Within PET-OMat-S+D3(BJ) (machine-learned potential), Rb4PdPtC4 [C2/m] is found to have a bulk modulus of 37 GPa.
Within DFT (PBEsol), Cd4SeS3 [P-43m] is found to have a bulk modulus of 59 GPa.